germanium-I, N_Ge–N_Ge by DFT-r2SCAN => binding energy for (N_Ge–N_Ge)× from N_Ge× + N_Ge× (energy cost of separating the pair) 1.91 eV
wurtzite gallium(III) nitride, C_Ga–As_N by DFT-HSE06 (remark: As_N–C_Ga can rearrange into a lower defect) => binding energy for (As_N–C_Ga)••• from As_N• + C_Ga•• (energy cost of separating the pair) 1.79 eV
α-quartz silicon dioxide (P3221, trigonal), S_O–Ga_Si by DFT-r2SCAN => binding energy for (Ga_Si–S_O)•• from Ga_Si• + S_O• (energy cost of separating the pair) 3.06 eV, binding energy for (Ga_Si–S_O)• from Ga_Si× + S_O• (energy cost of separating the pair) 2.36 eV, binding energy for (Ga_Si–S_O)× from Ga_Si′ + S_O• (energy cost of separating the pair) 2.01 eV, binding energy for (Ga_Si–S_O)′ from Ga_Si′ + S_O× (energy cost of separating the pair) 0.73 eV
bixbyite indium(III) oxide, H_i–C_O by DFT-HSE06 (remark: C_O–H_i(+7) may not be converged; C_O(+6) may not be converged) => binding energy for Fermi level at the host's own trapped hole's level (energy cost of separating the pair) -1.51 eV
beta-silicon nitride, Si_N–Ge_Si by PBE0 (remark: some electrons of Ge_Si–Si_N(-3) may be the host's own; Ge_Si–Si_N can rearrange into a lower defect) => binding energy for (Ge_Si–Si_N)′′′ from Ge_Si′′ + Si_N′ (energy cost of separating the pair) 1.01 eV
monoclinic zirconium dioxide (P21/c, monoclinic), H_i–La_Zr by DFT-HSE06 (remark: the host may rearrange around La_Zr–H_i(+2); the host may rearrange around La_Zr(+2)) => binding energy for Fermi level at the host's own trapped hole's level (energy cost of separating the pair) 0.02 eV
alpha-aluminum oxide, V_O–Cl_O by DFT-HSE06 (remark: the host may rearrange around Cl_O–v_O(-2); a lower state of Cl_O–v_O(-2) may be missing; the host may rearrange around Cl_O(-1)) => binding energy for n-type limit, EF = Ec (energy cost of separating the pair) 1.87 eV
o-hafnia (Pca21, orthorhombic), Sc_Hf–Al_Hf by PBE0 (remark: the host may rearrange around Al_Hf–Sc_Hf(0)) => binding energy for (Al_Hf–Sc_Hf)× from Al_Hf× + Sc_Hf× (energy cost of separating the pair) 1.30 eV